First-principles data

With r2SCAN meta-GGA, we obtain for Th5Sc3 (Cmmm, #65) a formation energy of 0.06 eV per atom.